Computed values

1. MgHf2O5 [No. 63], at 5 gigapascals: PBEsol lattice constant a 3.904 Å, lattice constant b 10.17 Å, lattice constant c 10.23 Å, density 7.549 g/cm³, mean distance to the nearest neighbour 1.993 Å